compound  space group  theory  mean atomic volume [Å^3/atom]
C1 Fe2 Sn2 Y2  C2/m, No. 12  PBEsol  18.0